Computed values

GGA-PBE run on smithsonite (ZnCO3), (10-10) in-plane biaxial strain of +3%, no out-of-plane cell relaxation finished: average nearest-neighbour interatomic distance = 1.470 Å, minimum first-shell coordination distance d_min of Zn = 2.149 Å, d_max from Zn to its first coordination shell = 2.241 Å
r²SCAN run on Al2NP (No. 160), +1.6% strain along [1-100], no Poisson relaxation finished: average nearest-neighbour interatomic distance = 2.031 Å, minimum first-shell coordination distance d_min of Al = 1.899 Å, d_max from Al to its first coordination shell = 2.107 Å
rev-vdW-DF2 run on GaCBr (No. 164), fixed GaCI cell finished: average nearest-neighbour interatomic distance = 2.105 Å, average distance from the Br site to its 3 nearest neighbors = 2.719 Å
DFT-LDA run on TiO2 (No. 29), fixed HfO2 cell (remark: doubtful) finished: average nearest-neighbour interatomic distance = 1.954 Å
GGA-PBEsol run on Nb2O5 (No. 25), (010) in-plane biaxial strain of +1%, no out-of-plane cell relaxation finished: average nearest-neighbour interatomic distance = 1.924 Å, minimum first-shell coordination distance d_min of Nb = 1.884 Å, d_max from Nb to its first coordination shell = 2.296 Å
GGA-PBEsol run on ordered Mo0.5W0.5B4 (No. 12), +2.4% strain along [001], no Poisson relaxation finished: average nearest-neighbour interatomic distance = 1.890 Å, minimum first-shell coordination distance d_min of B = 1.805 Å, d_max from B to its first coordination shell = 1.957 Å
GGA-PBE run on Au2In (No. 38) (remark: doubtful) finished: average nearest-neighbour interatomic distance = 2.876 Å, cell length a = 4.389 Å, unit cell dimension c = 16.32 Å
GGA-PBE run on ordered BiBr1.5I1.5, 2D sheet, +4.8% in-plane uniaxial strain perpendicular to the shortest lattice vector, other dimensions fixed finished: average nearest-neighbour interatomic distance = 2.978 Å, thickness between the outermost atoms = 3.714 Å, minimum first-shell coordination distance d_min of Br = 2.896 Å, d_max from Br to its first coordination shell = 2.961 Å
r²SCAN run on MnO2 (No. 102), +1% strain along [110], no Poisson relaxation finished: average nearest-neighbour interatomic distance = 1.865 Å, minimum first-shell coordination distance d_min of Mn = 1.861 Å, d_max from Mn to its first coordination shell = 1.914 Å
GGA-PBE run on Cd3Be3SSe5 (P3m1), -4.5% biaxial strain in the (0001) plane, other dimensions held finished: average nearest-neighbour interatomic distance = 2.295 Å, minimum first-shell coordination distance d_min of Se = 2.169 Å, d_max from Se to its first coordination shell = 2.580 Å
r²SCAN+D3(BJ) run on ordered HfS1.5Se0.5 (No. 44), fixed Mo2S3Se cell finished: average nearest-neighbour interatomic distance = 2.456 Å, average distance from the Hf site to its 6 nearest neighbors = 2.495 Å
GGA-PBEsol run on AsAlNSb (P3m1), on the lattice of InAlNSb finished: average nearest-neighbour interatomic distance = 2.166 Å, average distance from the As site to its 3 nearest neighbors = 2.252 Å
GGA-PBE run on SrZrO3 (No. 74), fixed SrRuO3 cell finished: average nearest-neighbour interatomic distance = 2.096 Å, average distance from the Zr site to its 6 nearest neighbors = 2.033 Å
GGA-PBEsol run on ordered Hf0.5Ti0.5O2 (No. 7), fixed HfZrO4 cell finished: average nearest-neighbour interatomic distance = 1.922 Å, average distance from the Ti site to its 7 nearest neighbors = 2.163 Å
GGA-PBEsol run on AuZn (No. 221), fixed MnZn cell finished: average nearest-neighbour interatomic distance = 2.543 Å, average distance from the Au site to its 8 nearest neighbors = 2.543 Å
GGA-PBE run on ordered GaP0.6As0.4 (No. 160), fixed Al5P3As2 cell finished: average nearest-neighbour interatomic distance = 2.401 Å, average distance from the Ga site to its 4 nearest neighbors = 2.423 Å